Calculated properties

Within non-SCC DFTB (tight binding), alpha-quartz O2Si is found to have an energy relative to the Imma phase of -10.03 meV/atom.
TaW in Cmmm was studied in PBEsol (remark: doubtful: it includes the strain energy of another functional's geometry), where its energy relative to the Imma phase equals 38.62 meV/atom.
O3SnSr in Cmcm was studied in MACE-MPA-0 (machine-learned potential), where its energy relative to the Imma phase equals 60.89 meV/atom.
Ca3GeS in Pm-3m was studied in PBEsol, where its energy relative to the Imma phase equals 155.5 meV/atom.